formula; symmetry; system; method; mean outward displacement of first-shell atoms from the defect site [angstrom]; maximum host-atom displacement Δr_max [angstrom]
TaNb₁₄Rh; #123; neutral niobium vacancy (site 4 of 5), 32-site supercell; r2SCAN; -0.100; 0.102
Hf₅TiN₆; #187; neutral titanium vacancy, 48-site supercell; r2SCAN; 0.113; 0.115